Calculated properties

compound; space group; case; method; remark; result
thermal ALD of Ru on Ru(10-15) from Ru(chd)(CO)3, then CH3OH; -; doses: 10 Pa for 2 s then 100 Pa for 10 s, with 5 s purges, chd: 1,3-cyclohexadiene; a mean-field microkinetic model on r2SCAN+rVV10//rev-vdW-DF2 (worse than guessing on published processes); "this model missed its lab check; every site acts as a step edge in the model; the precursor already loosens a ligand as it lands; the model has no sink for the precursor's carbon, so any that stays limits growth; unlimited, CVD-like growth from an endless supply of gas, with solid C favoured; not yet steady"; "net areal density of Ru atoms added per cycle at 200 °C 0.19 atoms/nm²; net areal density of Ru atoms added per cycle at 400 °C 85 atoms/nm²"
Si (Fd-3m) doped with 1.56 at.% substitutional Be (7.7×10²⁰ cm⁻³); -; non-SOC calculation, ordered array of neutral impurities, host at its undoped r2SCAN lattice constants; r2SCAN; not checked against measurements; number of free holes per dopant atom 2
AlN(10-10), with one OH on each top Al and one H on each top N, after adsorbing 8.6 HCl per nm²; -; removal of one surface atom as NH3(g), 0.93 nm² cell; rev-vdW-DF2//r2SCAN+rVV10; "not checked against measurements; a rebuilt layer, which a real surface needn't reach; an upper bound; the starting surface has a lower form"; lowest removal energy found among the sites, with any ligands supplied by the surface 1.71 eV
bare NiAl(110); -; ordered monolayer of the carboxylic acid C12H24O3 (R-COOH → RCOO* + ½ H2, R = 11-hydroxyundecyl), 3.46 molecules per nm², 2 per cell; rev-vdW-DF2; -; "number of gauche defects in the tails 0 per cell; number of adsorbate–surface bonds averaged over the molecules 2 per molecule; avg. bond length, adsorbate O to substrate Al 1.91 Å"
polar o-phase (Pca21) Hf0.5Zr0.5O2 (111) film with 6 layers of metal ions and vacuum on both sides; -; polar axis c, Hf and Zr in alternating planes, 1×2 cell, with 2 OH⁻ on the positive face and 2 H⁺ on the negative face, doped with 2 La for Hf and 1 O vacancy per 91 Å² cell, dopants in the middle layers; r2SCAN on r2SCAN+rVV10 geometries; "not checked against measurements; sensitive to the arrangement of H; its sign can depend on which middle layer the dopants took"; vacuum-level offset of the doped film minus that of the undoped film (positively polarized surface relative to negatively polarized surface) 0.00 eV
gas-phase ligand exchange Pt(CH3)3Cp + Si2H6 → PtH(CH3)2Cp + CH3SiH2SiH3; -; -; ωB97X-D3(BJ); -; "length of the new platinum–hydrogen bond in the first reaction product 1.54 Å; Pt–H Mayer bond order in the first product (new bond) 0.86; q_Hirshfeld(Pt) in product 1 0.42 e; d(Si–C) of the new bond in the second product 1.88 Å; Mayer bond order of the new Si-C bond in the second product 1.11; partial atomic charge (Hirshfeld) of the reaction-center Si in product 2 0.23 e"
gas-phase silylation Mo(CH2CHCH2)Cp(CO)2 + SiHCl3 → Mo(SiCl3)Cp(CO)2 + CH3CHCH2; -; -; ωB97X-D3(BJ); -; "activation entropy on the singlet pathway, T = 298 K, p = 1 bar, separated-reactant reference -168.8 J/(mol K); zero-point energy correction to the transition-state enthalpy relative to separated reactants, singlet pathway -4.1 kJ mol⁻¹"
P21/c ZrO2 with 6.25% of the cations replaced by Ca and 12.5% by Ta; -; no applied stress, one SQS realization with cell contents Zr26Ta4Ca2O64; HSE06; -; "εr^S (static, mean) 20.0; smallest principal value of εr^S (static) 16.5; intermediate principal static dielectric constant (strain-clamped) 20.7; largest principal low-frequency dielectric constant, clamped (fixed strain) 22.7"
fluorinated monoclinic HfO2(-111), with 18.3 F per nm²; -; one impact of a neutral 75 eV Ar atom, incident along the normal, on a line that passes 1.14 Å from F 1.0 Å above the top and 1.30 Å from Hf 0.5 Å below the top, slab at 0 K; RPBE on r2SCAN geometries; "not checked against measurements; a longer run might end differently; one trajectory, not a mean"; residual energy change of the relaxed slab with the Ar and everything it emitted, at rest, versus the pristine slab and the isolated projectile 0.35 eV
Mn_n cluster (n = 5) on a clean wurtzite ZnO(10-10) slab; -; most favorable adsorption geometry found, cluster unreacted with the surface; PBEsol; "the same calculation in r2SCAN+rVV10 missed its lab check; rests on an intact structure that is metastable against reacting with the surface; the flat form isn't level"; energy cost of dividing into two surface-bound clusters with 3 and 2 atoms 0.61 eV
O_i near the SiO2/Al0.25Ga0.75N interface, both polar faces of Al0.25Ga0.75N; -; 0.5 Å into the amorphous SiO2 from interface 2, the N face, (000-1), of Al0.25Ga0.75N against SiO2, bonded to 1 Ga + 1 Si at charge +2, bonded to 1 Ga + 1 Si at charge -2; TASK; "one site in one model; a metastable level in HSE06; includes a wider rearrangement of the stack; an unsure charge correction; its depth differs with its charge; the same calculation in HSE06 missed its lab check"; thermodynamic charge transition level ε(-1/-2) referenced to the Al0.25Ga0.75N valence band maximum 0.19 eV
nitrogen interstitial close to the SiO2/Si3N4 interface; -; in a-Si3N4, 1.3 Å from interface 1, bonded to 1 N + 1 Si for q = +1 and 1 N + 2 Si for q = -1; TASK; "one site in one model; shallow levels aren't counted"; "most stable defect charge state with the Fermi energy at the amorphous Si3N4 valence-band edge 1 e; stable charge state with the Fermi level at the conduction band minimum of a-Si3N4 -1 e"
corundum (Al2O3); -; substitutional hafnium impurity at the aluminum site adjacent to a substitutional zirconium impurity at the aluminum site, charge -1, spin 1/2, about C1 symmetry, nucleus: Hf with 6 O at 2.06 to 2.21 Å, part of the defect, 2.56 Å from the atom with the most spin; HSE06; "hardly checked against measurements for such a metal; the orbital term is left out, and may be large; the isotropic part lacks core polarization"; "¹⁷⁷Hf A-tensor eigenvalue of smallest magnitude -5.37 MHz; ¹⁷⁷Hf principal hyperfine coupling constant (middle by magnitude) 12.0 MHz; principal component of A(¹⁷⁷Hf) with the largest absolute value 22.1 MHz"
uncovered (111) face of iridium; -; band of the symmetric Co-C stretch of CH bonded to two C and Co (one mode per cell) at the reacting site after the step CoCp(CO)2 → Co(C5H5)(CO)* + CO*, cell covering 1.0 square nanometres; rev-vdW-DF2; the product may have lower forms; average length of the stretching bonds 2.076 Å
*MoO2Br2 → *MoOBr2 + *O on CO*-precovered Mo(321), 7.2 CO* nm⁻²; -; 1.11 nm² of surface per periodic cell; harmonic transition-state theory on RPBE//rev-vdW-DF2; "the layer rearranges into a higher form than its reference, and a lower one may exist; may be too fast, as any rise to the separated fragments isn't counted"; log10 of the reactive sticking coefficient at 300 °C, neglecting site blocking by the layer 0.0
second transition state in the aqueous oxidation of the Si-P bond of SiH2(OH)-PH2 (a cluster model of phosphorus-doped silicon) by H2O2 with NH3; -; "3 further explicit waters, etchant at 1 mol/L, its parts already together, multistep oxidation; at this point: P-O forms, Si-P breaks, O-O breaks and H transfer"; B3LYP-D4/C-PCM; -; "Si–P_LG distance (LG: leaving group) 2.459 Å; absolute value of the imaginary frequency 307 cm⁻¹"
a Si vacancy near the interface of Si3N4 on Si(111); -; 0.7 Å into the Si from interface 1, at a site bonded to 1 N + 3 Si; HSE06; "one site in one model; the defect moves or rebonds away from this site"; "net spin magnetic moment in charge state +1 1 μ_B; shortest N-Si internuclear distance across the vacancy with the defect in charge state +1 1.77 Å; largest atomic Hirshfeld spin population, on Si, charge state +1 0.47 μ_B"
(CH3)3CNH2 adsorbed on the Rh(111) surface with 1.9 preadsorbed Cp ligands per nm²; -; 1.57 nm² of surface per periodic cell; RPBE//rev-vdW-DF2; "the same calculation in rev-vdW-DF2 missed its lab check on clean surfaces; the clean surface's cell may differ in width"; E_ads − E_ads(clean surface), positive if weaker 0.42 eV
polar orthorhombic (Pca21) ZrO2 with La on 6.25% of the cation sites and compensating vacancies on 1.56% of the O sites; -; clamped to the polar phase's (001) plane at +2% biaxial strain, in its own lowest orientation, one quasi-random Zr30La2O63 cell; r2SCAN+rVV10; not checked against measurements; "short lattice constant of the pseudocubic cell 5.032 Å; median of the three pseudocubic lattice parameters 5.188 Å; longest pseudocubic lattice parameter 5.406 Å"
uncovered (0001) face of cobalt; -; "Cl atom (in Cl4W; bonded to W, and to 2 Co of the surface; Cl-W 2.43 Å, Cl-surface Co 2.49 to 2.55 Å) of reacted WCl6 (split into Cl4W (on Co) and 2 × Cl (on Co)), surface concentration Γ = 1.19 nm⁻²"; r2SCAN ΔSCF on r2SCAN+rVV10 geometries; "its lab check passed, but had no case like this; other products may be lower"; BE(Cl 2p3/2) relative to the Fermi edge with single-line experimental calibration 199.07 eV
*CH3C(CH2)O → *CH2C(CH2)O + *H over Pt(111); -; -; r2SCAN+rVV10//rev-vdW-DF2; not checked against measurements; reaction energy for separately adsorbed reactants and products -0.44 eV
Al(CH3)3 adsorbed on the Al-terminated Al3Ti(110) surface pre-covered by 17.9 Ti nm⁻²; -; 1.4 nm² of surface per periodic cell; rev-vdW-DF2; "the surface itself rearranges; the program warned about an electronic state; an adsorbed state may be short-lived; it may split as it lands"; "minimum adsorbate–surface Al–Ti distance 2.76 Å; minimum adsorbate–surface C–Ti distance 2.23 Å; largest Al-C bond length inside the adsorbate 2.28 Å"
splitting of SiH2(OH)-H at the Si-H bond by F⁻ under aqueous conditions; -; 3 additional explicit water molecules, 1 M etchant, associative mechanism; LC-ωPBE-D3(BJ)/SMD//B3LYP-D4; "this method missed its lab check; no saddle was found, so a constrained structure stands in for it; in ωB97M-V/SMD it lies below a neighboring minimum, so is no barrier from that side"; G_rel(TS2) at 25 °C (Si–H bond rupture, isolated reactants = 0) 90.3 kJ mol⁻¹
bixbyite In2O3; Ia-3; N on O's site next to Si on In's site, charge +4, C1 symmetry, local vibrational mode: the 5th highest of 6 found about its light atoms; r2SCAN; "its lab check passed, but had no case like this; the defect has a further local mode, which wasn't calculated"; "²⁸Si→³⁰Si isotope shift of the harmonic frequency for the defect's Si atom -1.2 cm⁻¹; harmonic ¹⁴N → ¹⁵N isotope shift for the defect N atom -11.9 cm⁻¹; ¹⁶O → ¹⁸O isotope shift of the harmonic frequency for an O atom 1.44 Å from the defect N atom -14.3 cm⁻¹"
zircon (ZrSiO4); -; substitutional germanium impurity at the zirconium site; r2SCAN; -; "Q_Bader(Ge), q = +2 2.58 e; Q_Bader(Ge), q = 0 2.54 e; Q_Bader(Ge), q = -2 1.49 e"
coherent, periodic multilayer of rock-salt-type MgO and ZnO with layers parallel to (111); -; alternating 1 and 1 cation layers, zero-stress cell, space group R-3m, pseudocubic axes a ≤ b ≤ c, single domain, 0 K, constant strain; PBEsol; "not checked against measurements; r2SCAN+rVV10 misses the rise in permittivity seen in real (Be,Mg)O films"; "average total (electronic + ionic) dielectric constant 16.5; static permittivity ε⊥ perpendicular to the layers 14.7; static relative permittivity along the a axis 16.5; static dielectric tensor component εbb 16.5; static permittivity parallel to the c axis 16.5"
gas-phase ligand exchange Ir(acac)(cod) + Al(CH3)3 → Ir(CH3)(cod) + Al(acac)(CH3)2; -; acac: acetylacetonate, cod: 1,5-cyclooctadiene; r2SCAN-D4//ωB97X-D3(BJ); not checked against measurements; enthalpy change of the reaction at 298 K -43.3 kJ mol⁻¹
Ge; -; substitutional bismuth atom adjacent to a substitutional phosphorus atom, at the measured lattice, charge +1, spin 1/2, about Cs symmetry, nucleus: Ge with 4 Ge at 2.44 to 2.45 Å, 10.46 Å from the atom with the most spin, mean of 2 alike; HSE06; "this charge is never the stable one; the isotropic part lacks core polarization"; "germanium-73 hyperfine tensor eigenvalue closest to zero -9.47 MHz; ⁷³Ge principal hyperfine coupling constant of intermediate magnitude -9.69 MHz; principal ⁷³Ge HFCC of greatest magnitude -10.7 MHz"
polar Pca2₁ phase of Hf0.5Zr0.5O2 with 3.12 cat.% Sc and F on 1.56% of anion sites; -; zero external stress, single Zr16Hf15ScO63F SQS cell, concerted ferroelectric switching by O migration across the cation layers via Pbcm; r2SCAN; "the same calculation in r2SCAN+rVV10 missed its lab check; real films switch at far lower fields"; "ideal coercive field from the steepest point of the switching energy profile, forward 16.0 MV/cm; homogeneous-switching coercive field from the path's steepest slope, backward 16.0 MV/cm"
equilibrium in water between reactants [Ag(C2H7NO)(H2O)]⁺ + C2H7NO and products [Ag(C2H7NO)2]⁺ + H2O; -; ligand, in any protonation state: ethanolamine; ωB97M-V/SMD//B3LYP-D4 with 12 explicit outer waters; "this method missed its lab check; the method's mean absolute error on like measurements is 2.5 log units"; "lg K for complex formation at 25 °C 3.9; standard reaction Gibbs energy at 25 °C -22.2 kJ mol⁻¹"
protolytic elimination of HCl from HfHCl3 + H2 to form HfH2Cl2 in the gas phase; -; -; ωB97X-D3(BJ); -; "change in entropy from reactants to products at 298 K and 1 bar 29.0 J/(mol K); ΔZPVE from reactants to products 3.6 kJ mol⁻¹"
rutile TiO2; P4_2/mnm, no. 136; substitutional iridium impurity at the titanium site, net magnetization 3 μB (q = +2), 2 μB (q = +1); DD-r2SCAN; "depends on the cell's size; such barriers missed their lab check, and real ones can be far lower"; non-radiative electron-capture barrier by Marcus theory, starting from charge state +2 0.73 eV